Formula  Case  Method  Remark  log10 θ_eq of the intact molecule at 250 °C, neglecting reactions
clean (0001) surface of ruthenium  chlorotrimethylsilane adsorbed, 1.01 nm² periodic slab, gas held at 10 Pa  transition-state theory on optB88-vdW//r2SCAN+rVV10  not checked against measurements  -5.1
amorphous TiO2 with 4.1 OH per nm²  tetrakis(dimethylamido)hafnium adsorbed on a full inhibitor layer of acetic acid (bound by AcOH + OH* → C2H3O2* + H2O; 4.1 per nm²), less one molecule per cell,, 1.46 nm² cell, gas at 10 Pa  transition-state theory on r2SCAN+rVV10  not checked against measurements; one patch of a glass that a learned potential made; with estimated vibrations  -9.7